Computed values

Q: What does r²SCAN+rVV10 give for Tl2CuRhBr6 (space group Fm-3m)?
A: The mean Bader basin volume (Tl) is 30.3 Å³, the mean Bader basin volume (Cu) is 11.8 Å³, the mean Bader basin volume (Rh) is 14.8 Å³ and the mean Bader basin volume (Br) is 29.2 Å³.

Task: estimate the DFT-r2SCAN result for TaCoNi6 (space group P4/mmm).
Answer: mean Bader charge (Ta) 1.34 e, mean Bader charge (Co) 0.30 e and mean Bader charge (Ni) -0.27 e

Q: What does DFT-r2SCAN give for terbium trialuminide (TbAl3) (space group R-3m)?
A: The resistivity times mean free path along worst axis is 23.7 ×10⁻¹⁶ Ω m².

Task: estimate the r²SCAN+rVV10 result for Rb3Re2OBr10 (space group I4/mmm).
Answer: nearest neighbours (Re–O) 1.84 Å, nearest neighbours (Re–Br) 2.51 Å and nearest neighbours (Rb–Br) 3.43 Å

Q: What does r²SCAN+rVV10 give for C4H8Cl4NOP (space group P21/c)?
A: The field gradient Vzz (N) is -11.1 ×10²¹ V/m², the field gradient's asymmetry (N) is 0.05, the quadrupole coupling size (N) is 5.47 MHz and the highest NQR line (N) is 4.17 MHz.

Q: What does DFT-r2SCAN give for Ta4NbB6 (space group Cmmm)?
A: The absorption of a small sphere in water (400 to 700 nm) is 15 μm²/μm³ and the absorption of a small sphere in water (700 to 1350 nm) is 5.1 μm²/μm³.

Q: What does r²SCAN+rVV10 shifted to the HSE06 gap give for RbLaSe2 (space group R-3m)?
A: The refractive index at long wavelengths is 2.22, the electronic permittivity is 4.93, the refractive index at 589 nm is 2.36, the birefringence at long wavelengths is 0.117, the birefringence at 589 nm is 0.155 and the Abbe number is 11.

Q: What does DFT-r2SCAN give for Zr4Ti2In3C3 (space group C2/c)?
A: The states at the Fermi level is 0.27 per eV per atom.

Task: estimate the r²SCAN+SOC result for TiSn9O20 (space group C2/m).
Answer: valence spin splitting 0.00 meV, valence spin splitting coefficient α 0.00 eV Å, conduction spin splitting 0.00 meV and conduction spin splitting coefficient α 0.00 eV Å

Task: estimate the DFT-r2SCAN result for dimolybdenum nitride (Mo2N) (space group P63/mmc).
Answer: nearest neighbours (Mo–N) 2.16 Å

Task: estimate the DFT-r2SCAN result for the 99Ru Mössbauer parameters of Ca2RuZn3 (space group R-3m).
Answer: isomer shift against Ru metal (Ru) -0.36 mm/s, quadrupole coupling (Ru) -0.27 mm/s, field gradient Vzz (Ru) -3.55 ×10²¹ V/m² and field gradient's asymmetry (Ru) 0.00

Task: estimate the DFT-r2SCAN result for HfZrNi4Al2 (space group P-6m2).
Answer: wavelength (dip in reflectance) 630 nm and reflectance (dip in reflectance) 41 %